Computed values

tantalum tungsten silicide (TaWSi₄) (space group Cmmm, orthorhombic), (010) facet, slab thickness = 11.9 Å by r²SCAN -> N(E) within ~0.2 eV of EF 0.364 states/eV per atom
niobium telluride (Nb₅Te₄) (space group I4/m, tetragonal) by r²SCAN -> N(E) within ~0.2 eV of EF 0.539 states/eV per atom
platinum telluride (PtTe), (101̄0) thin film, slab thickness of about 7 Å by GGA-PBEsol (remark: doubtful) -> N(E) within ~0.2 eV of EF 0.505 states/eV per atom
intermetallic NiCuAl₂ (space group P4/mmm, tetragonal) by GGA-PBE -> N(E) within ~0.2 eV of EF 0.235 states/eV per atom